Simulation summary

At the DFT (PBEsol) level, a neutral Fe-on-Ni antisite in Fe9Pt2Ni (P4/mmm) (48-atom cell, from the pure elements) shows an E_form of 0.28 eV.